Calculated properties

ReIr3 (space group P63/mmc) by HSE (remark: doubtful) => near-Fermi-level density of states (DOS, window half-width ≈ 0.2 eV) 0.847 states/eV per atom
Pd5Mn (space group Cmmm) by HSE => near-Fermi-level density of states (DOS, window half-width ≈ 0.2 eV) 0.391 states/eV per atom, degree of spin polarisation around EF -46.59 %, maximum site-projected spin moment 4.452 μ_B
Pt2Mo-type MoNi2 (space group Immm), -4.5% biaxial strain in the (001) plane by DFT-LDA => near-Fermi-level density of states (DOS, window half-width ≈ 0.2 eV) 0.641 states/eV per atom, ⟨vF⟩ 4.094 10⁵ m/s
SrAl2SiSn (space group P3m1) by r2SCAN+SOC => near-Fermi-level density of states (DOS, window half-width ≈ 0.2 eV) 0.163 states/eV per atom
Zr2PdCu3Al2 (space group P3m1) by HISS => near-Fermi-level density of states (DOS, window half-width ≈ 0.2 eV) 0.245 states/eV per atom
Ti3Mg2 (space group R-3m), -1.6% biaxial strain in the (0001) plane by LDA+SOC => near-Fermi-level density of states (DOS, window half-width ≈ 0.2 eV) 1.530 states/eV per atom, maximum site-projected spin moment 0.623 μ_B, largest orbital moment magnitude on any atom 0.012 μ_B
CoPt8 (space group I4/mmm), +1.5% biaxial strain in the (001) plane by r2SCAN+rVV10 => near-Fermi-level density of states (DOS, window half-width ≈ 0.2 eV) 1.029 states/eV per atom, degree of spin polarisation around EF -18.65 %, maximum site-projected spin moment 2.343 μ_B, E(ε) − E(0) 5.311 meV atom⁻¹, ⟨σ∥⟩ (tension positive) 3.741 GPa
rock-salt InN (space group Fm-3m) by optB88-vdW => near-Fermi-level density of states (DOS, window half-width ≈ 0.2 eV) 0.066 states/eV per atom